- Al1 Nb5 Sn2 (C2/c, No. 15), substitutional Zr impurity at the Nb site (15-fold site), 1 in 20: PET-MAD-S 1.6 (machine-learned potential) (remark: doubtful) substitutional energy -0.5 eV
- Co2 Nb1 V1 (P4/mmm, No. 123), substitutional Zn impurity at the Co site, 1 in 16: MACE-MPA-0 (machine-learned potential) substitutional energy 0.5 eV
- monazite-type calcium selenate (P2₁/c, No. 14), substitutional F impurity at the O site (site 4 of 4), 1 in 16: HSE06 substitutional energy -0.4 eV
- alpha-trizinc divanadate, substitutional Te impurity at the Zn site (site 1 of 2), 1 in 6: r2SCAN (remark: doubtful) substitutional energy 5.0 eV
- Ga4 Pd1 Sc1 (P2₁/m, No. 11), substitutional Cd impurity at the Ga site (10-fold site), 1 in 16: OFR2 (remark: doubtful: it includes the strain energy of another functional's geometry) substitutional energy 0.5 eV
- cubic Laves phase TiCo₂, substitutional As impurity at the Ti site, 1 in 8: WC (remark: doubtful: it includes the strain energy of another functional's geometry) substitutional energy 1.9 eV
- SrNi4In2 (I4/mcm), Pb substituting for In, 1 in 8: r2SCAN substitutional energy 0.4 eV
- As1 S2 (P2₁, No. 4), substitutional Ga impurity at the S site (site 3 of 8), 1 in 16: PET-OMat-S (machine-learned potential) (remark: doubtful: it includes the strain energy of another functional's geometry) substitutional energy 0.3 eV
- Br6 Mg2 Ni1 (C2/m, No. 12), substitutional S impurity at the Br site (next to 2 Mg and 1 Ni), 1 in 18: rVV10 substitutional energy 1.7 eV
- Ge1 Si7 (R3m, No. 160), substitutional Sb impurity at the Si site (site 12 of 14), 1 in 42: LDA (remark: doubtful: it includes the strain energy of another functional's geometry) substitutional energy 1.0 eV
- Ge3 Ti5 (P6₃/mcm, No. 193), substitutional Sc impurity at the Ge site, 1 in 12: r2SCAN substitutional energy 3.7 eV
- dimagnesium tricarbide (C2/m, No. 12), substitutional B impurity at the C site (5-fold site), 1 in 36: optB88-vdW (remark: doubtful: it includes the strain energy of another functional's geometry) substitutional energy 1.1 eV
- Mn4 Mo1 Ti1 (F4̄3m, No. 216), substitutional Nb impurity at the Ti site, 1 in 4: LDA (remark: doubtful: it includes the strain energy of another functional's geometry) substitutional energy 0.4 eV
- chalcopyrite copper indium ditelluride, substitutional Hg impurity at the Cu site, 1 in 10: r2SCAN+rVV10 (remark: doubtful) substitutional energy 0.8 eV
- L12 Pt3Ag (Pm-3m), Nb substituting for Pt, 1 in 24: r2SCAN+SOC substitutional energy -2.0 eV
- Ge2 Se2 Sn1 Te1 (P3m1, No. 156), substitutional Sb impurity at the Ge site (site 2 of 4), 1 in 12: HSE06 (remark: doubtful: it includes the strain energy of another functional's geometry) substitutional energy 0.7 eV
- As3 Y5 (P6₃/mcm, No. 193), substitutional Hf impurity at the Y site (15-fold site), 1 in 20: r2SCAN substitutional energy 1.3 eV
- Ir2 Si1 (Pnma, No. 62), substitutional Bi impurity at the Ir site (site 1 of 2), 1 in 16: r2SCAN+SOC (remark: doubtful: it includes the strain energy of another functional's geometry) substitutional energy 4.1 eV
- L12 trinickel silicide, substitutional Ir impurity at the Ni site, 1 in 24: PBEsol substitutional energy 0.5 eV
- N2 Ta1 Y1 (R3̄m, No. 166), substitutional La impurity at the Y site, 1 in 7: OFR2 (remark: doubtful: it includes the strain energy of another functional's geometry) substitutional energy 1.1 eV
- Cu4 Ir3 Pt1 (C2/m, No. 12), substitutional Au impurity at the Cu site (next to 6 Cu and 6 Ir), 1 in 16: mBEEF (remark: doubtful: it includes the strain energy of another functional's geometry) substitutional energy 0.3 eV
- Ag3 N1 O3 Se1 (R3c, No. 161), substitutional Au impurity at the Ag site, 1 in 12: HSE06 substitutional energy 0.4 eV
- chalcopyrite cadmium silicon diarsenide, substitutional Se impurity at the As site, 1 in 16: r2SCAN substitutional energy 0.6 eV
- Ga2 Sn1 Ti5 (Fmmm, No. 69), substitutional In impurity at the Sn site, 1 in 4: PBEsol substitutional energy 1.0 eV
- Au4 In3 Sn3 (P3m1, No. 156), substitutional Ag impurity at the Au site (site 1 of 4), 1 in 12: PBEsol substitutional energy 0.6 eV
- Y3Zn (P4/mmm), Cd substituting for Zn, 1 in 8: optPBE-vdW (remark: doubtful: it includes the strain energy of another functional's geometry) substitutional energy 0.2 eV
- Al1 S1 Zr3 (Cmcm, No. 63), substitutional Hf impurity at the Zr site (15-fold site), 1 in 18: vdW-DF-cx (remark: doubtful: it includes the strain energy of another functional's geometry) substitutional energy 0.2 eV
- Ba2Ta2O7 (Cmcm), Sr substituting for Ba (12-fold site), 1 in 8: r2SCAN substitutional energy -0.1 eV
- BaCN2 (R-3c), Al substituting for C, 1 in 12: HSE06 substitutional energy 3.9 eV
- ScV2B6 (P6/mmm), Zr substituting for V, 1 in 12: PBEsol substitutional energy -0.3 eV
- C1 Cu1 Nb2 S2 (P3m1, No. 156), substitutional Sn impurity at the Nb site (3-fold site), 1 in 8: PBEsol substitutional energy 4.9 eV
- wolfram, La substitutional, 1 in 32: PBEsol substitutional energy 3.9 eV